gaseous InCl(OH2), name: aquachloroindium by ωB97M-V//ωB97X-D3(BJ) → E(cation, optimized) − E(cation, neutral geometry) -0.58 eV, ΔE for relaxation of the anion from the neutral geometry to a weakly bound fragment complex -0.34 eV
gaseous AlCl(OH), name: chloro(hydroxo)aluminium by ωB97M-V//ωB97X-D3(BJ) → E(cation, optimized) − E(cation, neutral geometry) -0.96 eV, energy change of the anion on relaxation from the neutral geometry -0.50 eV